DFT results

crystal; space group; method; result
Rb2Si4O9; P63/m; G0W0 with the Bethe-Salpeter equation (from r²SCAN); "lowest zero-momentum exciton energy EX (G0W0/BSE) 7.85 eV; computed exciton binding energy Eb accounted for in the optical band gap 0.81 eV"
AgCdVO4; Pnma; G0W0 with the Bethe-Salpeter equation (from r²SCAN); lowest zero-momentum exciton energy EX (G0W0/BSE) 3.17 eV
Ca3Cd2O5; Immm; G0W0 with the Bethe-Salpeter equation (from r²SCAN); "lowest zero-momentum exciton energy EX (G0W0/BSE) 3.82 eV; computed exciton binding energy Eb accounted for in the optical band gap 0.32 eV"
Na3O(N3); P4/mbm; G0W0 with the Bethe-Salpeter equation (from r²SCAN); "lowest zero-momentum exciton energy EX (G0W0/BSE) 3.41 eV; computed exciton binding energy Eb accounted for in the optical band gap 0.99 eV"
MgZnO2; I41/amd; G0W0 with the Bethe-Salpeter equation (from r²SCAN); "lowest zero-momentum exciton energy EX (G0W0/BSE) 5.35 eV; computed exciton binding energy Eb accounted for in the optical band gap 0.27 eV"
Ti3SnO8; P2; G0W0 with the Bethe-Salpeter equation (from r²SCAN); "lowest zero-momentum exciton energy EX (G0W0/BSE) 3.94 eV; computed exciton binding energy Eb accounted for in the optical band gap 0.43 eV"